Calculated properties

- 3C-SiC in F-43m, Co on Si's site, neutral, 1 unpaired electron, 1e20 defects/cm³, 300 K, relaxation-time approximation: PBEsol (partly with r²SCAN force constants) + T-matrix and Boltzmann transport (remark: the same calculation in r2SCAN missed its lab check; leaves out scattering by the defect's spin or reorientation; rough, as its spin state depends on the k-points; rough, as an atom is too loosely held to be harmonic) ν at 50% cumulative κ<sub>L</sub> 8.7 THz, mean free path below which phonons carry 50% of the heat 40 nm